DFT results

At the DFT (LDA) level, Cd3MnO4 [Pm-3m, #221] (-4.5% uniaxial strain along [001]) (remark: doubtful: differences from other cells or methods may come from unequal k-meshes, smearings or other settings) shows a largest on-site spin moment of 4.058 μ_B.